{"compound": "otherwise H-covered Si(110)", "system": "band of the antisymmetric deformation of SiH3 bonded to Ge (2 modes per cell) at the reacting site before the step SiH3* → SiH* + H2(g) (at two bonded surface atoms (Ge-SiH3 and Ge-H)), 1.3 nm² cell", "method": "rev-vdW-DF2", "harmonic wavenumber (intensity-weighted mean) [cm-1]": 906}
{"compound": "amorphous SiO2 with 4.1 Si-CH3 per nm²", "system": "band of the rock of CH3 bonded to Si (the lower in wavenumber of 2 such; 2 modes per cell), 1.5 nm² cell", "method": "rev-vdW-DF2", "remark": "such values missed their lab check in r2SCAN+rVV10; one small patch, and a learned potential made the glass", "harmonic wavenumber (intensity-weighted mean) [cm-1]": 715}
{"compound": "β-Si3N4(0001) with 6.0 NH2 and 6.0 NH per nm²", "system": "band of the antisymmetric deformation of CH3 bonded to Si (4 modes per cell) at the reacting site after the step N-H* + SiMe3(NMe2) → N-SiMe2(NMe2)* + CH4, 1.5 nm² cell", "method": "r2SCAN+rVV10", "remark": "such values missed their lab check in r2SCAN+rVV10; the product may have lower forms", "harmonic wavenumber (intensity-weighted mean) [cm-1]": 1453, "harmonic wavenumber with D in place of H [cm-1]": 1046}
{"compound": "monoclinic HfO2", "space_group": "P21/c", "system": "Si on Hf's site next to interstitial N, charge -1, at a 4-fold site of O, C1 symmetry, local vibrational mode: the 2nd highest of 4", "method": "r²SCAN", "remark": "its lab check passed, but had no case like this", "harmonic wavenumber [cm-1]": 912, "harmonic wavenumber (³⁰Si in place of ²⁸Si at the defect's Si) [cm-1]": 904, "harmonic wavenumber (¹⁸O in place of ¹⁶O at an O 1.65 Å from the defect's Si) [cm-1]": 905}